Computed values

## Ta6C2N [P312], neutral C vacancy (site 1 of 2), 27-atom cell, from the pure elements
SCAN results
remark: doubtful: it includes the strain energy of another functional's geometry
formation energy: 2.64 eV

## ordered Sn0.25Si0.75C [No. 215], neutral silicon antisite on the carbon site (Si_C), 64 atoms per supercell, pure elements as reference
GGA-PBEsol results
remark: doubtful: it includes the strain energy of another functional's geometry
formation energy: 2.85 eV

## Bi2BrI5 [Cm], neutral Br-on-I antisite (site 1 of 3), 24-atom cell, from the pure elements
DFT-LDA results
formation energy: -0.27 eV

## KO3Br [No. 160], neutral oxygen vacancy (V_O), 45 atoms per supercell, pure elements as reference
r2SCAN+D4 results
remark: doubtful: it includes the strain energy of another functional's geometry
formation energy: 0.91 eV

## ordered Cd0.5Hg0.5S [No. 115], neutral mercury vacancy (V_Hg), 32 atoms per supercell, pure elements as reference
PBE+D3 results
remark: doubtful: it includes the strain energy of another functional's geometry
formation energy: 2.82 eV

## RbNaH2O2 [Pm], neutral F interstitial, under +1% of biaxial strain in the (001) plane (on the ordered crystal's own axes), 36-atom cell, from the pure elements
SevenNet-0+D3(BJ) (machine-learned potential) results
formation energy: -3.10 eV

## Mg4InSb [R-3m], neutral Mg-on-In antisite, 24-atom cell, from the pure elements
GGA-PBE results
formation energy: 1.20 eV

## Sb2Se2Te [No. 166], neutral tellurium antisite on the selenium site (Te_Se), 35 atoms per supercell, pure elements as reference
PET-OMat-S (machine-learned potential) results
remark: doubtful: it includes the strain energy of another functional's geometry
formation energy: 0.31 eV